Computed values

Q: What does r²SCAN+rVV10 give for cubic ZnSe(110) on a hexagonal Si₃N₄(10-10) substrate?
A: The work of separation is 1.12 J/m², the shortest distance across is 1.99 Å and the interface dipole is -0.520 eV.

Task: estimate the r²SCAN+rVV10 result for P4/mmm MnPt(110) on P63/m Nb3Se4(10-10).
Answer: work of separation 1.66 J/m², shortest distance across 2.56 Å and contact potential 0.951 eV